Simulation summary

rhombohedral Y8P3Se4S (space group R-3m) | DFT-r2SCAN | CIELAB lightness 45 | CIELAB a* 29 | CIELAB b* -10 | C*ab 31
tetragonal Mg-Ir-Al compound MgIrAl5 (space group P4/mmm) | DFT-r2SCAN | CIELAB lightness 87 | CIELAB a* -2 | CIELAB b* 1 | C*ab 3
cubic Dy-Cu-In compound DyCu4In (space group F-43m) | DFT-r2SCAN | CIELAB lightness 87 | CIELAB a* 0.00 | CIELAB b* 6 | C*ab 6
monoclinic nickel silicide (NiSi3) (space group P2_1/m) | DFT-r2SCAN | CIELAB lightness 80 | CIELAB a* -2 | CIELAB b* -5 | C*ab 5
orthorhombic La-Mg-Ga compound La8MgGa2 (space group Immm) | DFT-r2SCAN | CIELAB lightness 86 | CIELAB a* -1 | CIELAB b* 2 | C*ab 2
hexagonal yttrium aluminum silicide (YAlSi) (space group P-6m2) | DFT-r2SCAN | CIELAB lightness 82 | CIELAB a* -2 | CIELAB b* 11 | C*ab 12
tetragonal Mg-Pt-Ag compound Mg4PtAg3 (space group P4/mmm) | DFT-r2SCAN | CIELAB lightness 89 | CIELAB a* 3 | CIELAB b* 1 | C*ab 3
tetragonal Ti-Ni-Cu compound Ti2Ni2Cu (space group P4/mbm) | DFT-r2SCAN | CIELAB lightness 79 | CIELAB a* 1 | CIELAB b* -2 | C*ab 2
CoPd6Cu (space group Fm-3m) | DFT-r2SCAN | CIELAB lightness 86 | CIELAB a* 2 | CIELAB b* 3 | C*ab 4
tetragonal La-Ga-Sn compound La2GaSn8 (space group P4/mmm) | DFT-r2SCAN | CIELAB lightness 88 | CIELAB a* -1 | CIELAB b* 2 | C*ab 2
tetragonal Ta2Ru5B2As (space group P4/mbm) | DFT-r2SCAN | CIELAB lightness 78 | CIELAB a* 0.00 | CIELAB b* 0.00 | C*ab 0.00
Sr3Ag7Zn2 (space group R-3m) | DFT-r2SCAN | CIELAB lightness 90 | CIELAB a* -1 | CIELAB b* 3 | C*ab 3
monoclinic ordered SrIn1.5Ga0.5 (space group Cm) | DFT-r2SCAN | CIELAB lightness 83 | CIELAB a* -3 | CIELAB b* -1 | C*ab 3
orthorhombic strontium palladium antimonide (Sr3Pd4Sb4) (space group Immm) | r²SCAN+rVV10 | CIELAB lightness 69 | CIELAB a* 2 | CIELAB b* 6 | C*ab 7
Ag5Se2S (space group Imm2) | DFT-r2SCAN | CIELAB lightness 57 | CIELAB a* -4 | CIELAB b* 1 | C*ab 4
Mg2RhIn2 (space group Ibam) | DFT-r2SCAN | CIELAB lightness 86 | CIELAB a* -3 | CIELAB b* 4 | C*ab 4
hexagonal bismuth platinum telluride (BiPt2Te2) (space group P6_3/mmc) | r²SCAN+rVV10 | CIELAB lightness 80 | CIELAB a* 2 | CIELAB b* 0.00 | C*ab 2
monoclinic nickel germanide (Ni3Ge4) (space group C2/m) | DFT-r2SCAN | CIELAB lightness 79 | CIELAB a* 0.00 | CIELAB b* 3 | C*ab 3
MoNi9Ge2 (space group P4/mmm) | DFT-r2SCAN | CIELAB lightness 84 | CIELAB a* 0.00 | CIELAB b* 3 | C*ab 3
orthorhombic Ca-Pd-Au compound Ca2Pd5Au5 (space group Pmmm) | DFT-r2SCAN | CIELAB lightness 81 | CIELAB a* -1 | CIELAB b* 4 | C*ab 4
tetragonal hafnium tantalum nitride (HfTa2N) (space group P4/nmm) | DFT-r2SCAN | CIELAB lightness 77 | CIELAB a* 6 | CIELAB b* 3 | C*ab 7
orthorhombic La-Pt-Zn compound La2PtZn3 (space group Pmm2) | DFT-r2SCAN | CIELAB lightness 81 | CIELAB a* 3 | CIELAB b* 8 | C*ab 9
tetragonal Rh-V-Sn compound Rh2VSn (space group I4/mmm) | DFT-r2SCAN | CIELAB lightness 75 | CIELAB a* 2 | CIELAB b* -4 | C*ab 4
rhombohedral GeAs3 (space group R-3m) | r²SCAN+rVV10 | CIELAB lightness 74 | CIELAB a* -2 | CIELAB b* -4 | C*ab 4